Computed values

Mg₂Rh₃Te (P3̄m1), (112̄0) facet, terminated by Mg₂Rh₃Te over Mg₂Rh₃Te
functional: r²SCAN
shift of the outer Mg atoms toward the vacuum, relative to the slab midplane: 0.11 Å
shift of the outer Rh atoms toward the vacuum, relative to the slab midplane: -0.23 Å
shift of the outer Te atoms toward the vacuum, relative to the slab midplane: 0.19 Å